Simulation summary

Task: estimate the r2SCAN+rVV10//rev-vdW-DF2 result for the decomposition of adsorbed SiO to O and Si adatoms over cobalt/silicon-terminated CoSi(100) (remark: not checked against measurements; the slab's lower magnetic state isn't used).
Answer: reaction energy for separately adsorbed reactants and products 0.56 eV

Task: estimate the optB88-vdW//rev-vdW-DF2 result for the *Al(CH₃CH(CH₂)CH₃)3 + *RhCl(PF₃)₂ → *Al(CH₃CH(CH₂)CH₃)3Cl + *Rh(PF₃)₂ step over the Al–Rh-terminated RhAl (110) facet (remark: this method puts whole depositions too far uphill).
Answer: reaction energy for separately adsorbed reactants and products -0.61 eV

Q: What does optB88-vdW//rev-vdW-DF2 give for the reaction BN(C(CH3)(NCH(CH3)2))(CH(CH3)2)* → iPr-amd* + B* on Co(0001) (iPr-amd: N,N'-diisopropylacetamidinate) (remark: not checked against measurements)?
A: The reaction energy for separately adsorbed reactants and products is 1.30 eV.

Task: estimate the rev-vdW-DF2 result for the formation of MoON* and H$_2$O* from MoO(H$_2$O)N* on the Mo/N-terminated (001) facet of β-phase Mo$_2$N (remark: this method puts whole depositions too far uphill).
Answer: reaction energy for separately adsorbed reactants and products 0.20 eV

Task: estimate the optB88-vdW//rev-vdW-DF2 result for surface decomposition of CH$_3$O* to CH$_3$* + O* on the Si termination of TaSi$_2$(10-12) (remark: not checked against measurements; the surface itself rearranges).
Answer: reaction energy for separately adsorbed reactants and products -1.32 eV

Task: estimate the r2SCAN+rVV10 result for the reaction SiH2CH3* → SiH2* + CH3* (decomposition of an adsorbed fragment; the group's CH3 moves to a surface Ge atom that is two bonds from its site, and its Si atom bonds to a surface Ge atom that is two bonds from its site) at the two atoms of one dimer (Ge-SiH2CH3 and Ge-H) on otherwise clean silicon (001)-(2×1) surface whose top atomic layer is germanium (lateral cell area of 2.36 nm²) (remark: not checked against measurements).
Answer: reaction energy for forming the product at the most favorable site found -0.16 eV

Task: estimate the optB88-vdW//r2SCAN+rVV10 result for the reaction Mo(CO)6 → Mo(CO)5* + CO at a full inhibitor layer of (dimethylamino)dimethyl(octyl)silane (bound by SiMe2(nOct)(NMe2) + H* → SiC10H23* + C2H7N; 2.7 per nm²), less one molecule per cell, on non-crystalline Al$_2$O$_3$ with 7.2 surface OH groups per square nanometer (slab cell with a surface area of 1.11 nm²) (remark: not checked against measurements; one patch of a glass that a learned potential made; the separated products may be too high; the slab has a lower form).
Answer: reaction energy between isolated reactants and isolated products 0.85 eV

Task: estimate the HSE06-D3(BJ)//r2SCAN+rVV10 result for the reaction APTES → Si(OEt)2(C3H8N)* + OEt* (with further changes of bonds; APTES = (3-aminopropyl)triethoxysilane) on non-crystalline HfO$_2$ with 6.7 surface OH groups per square nanometer (slab cell with a surface area of 1.19 nm²) (remark: not checked against measurements; one patch of a glass that a learned potential made; other bonds change too).
Answer: reaction energy to the adsorbed products, relative to the separated reactants -2.61 eV

Task: estimate the PBE0-D3(BJ) on r2SCAN+rVV10 geometries result for the reaction Si-N + H2 → Si-H + H-N of one molecule with one Si-N bond in amorphous-phase Si$_2$N$_2$O (single 1.77 Å bond picked for low TS energy, attacked Si 4-fold coordinated by N, leaving N 3-fold coordinated by Si with its other bonds at 120° and 132° to this one) (remark: the same calculation in r2SCAN+rVV10 missed its lab check on reaction energies; a learned potential made the glass).
Answer: E(product) − E(empty glass) − E(free molecule) 0.18 eV

Q: What does optB88-vdW//r2SCAN+rVV10 give for the reaction HfCl4 → HfCl3* + Cl* at a full inhibitor layer of ethanethiol (bound by EtSH → C2H5S* + ½ H2; 6.3 per nm²) on clean Ru(0001) surface (slab cell with a surface area of 1.57 nm²) (remark: not checked against measurements; the inhibitors move aside, over an unknown barrier)?
A: The reaction energy to the adsorbed products, relative to the separated reactants is 1.17 eV.

Task: estimate the rev-vdW-DF2//r2SCAN+rVV10 result for the reaction C6H5* + H2 → C6H6 + H* at a full inhibitor layer of benzenethiol (bound by PhSH → C6H5* + S* + ½ H2; 2.0 per nm²) on clean Mo(110) surface (slab cell with a surface area of 1.54 nm²) (remark: r2SCAN+rVV10 missed its lab check on layers' densities and losses).
Answer: reaction energy to the adsorbed products, relative to the separated reactants -1.65 eV, reaction energy between isolated reactants and isolated products 0.56 eV and by-product desorption energy 2.20 eV

Task: estimate the rev-vdW-DF2//r2SCAN+rVV10 result for the reaction [C5H7O2]* + Hf(NMe2)4 → NMe2* + [C5H7O2]Hf(NMe2)3* (Hf(NMe2)4 = tetrakis(dimethylamido)hafnium) at a full inhibitor layer of acetylacetone (enol) (bound by Hacac + OH* → C5H7O2* + H2O; 2.0 per nm²), less one molecule per cell, on amorphous TiO2 with 4.1 OH per nm² (1.46 nm² cell) (remark: not checked against measurements; one patch of a glass that a learned potential made).
Answer: reaction energy to the adsorbed products, relative to the separated reactants -0.96 eV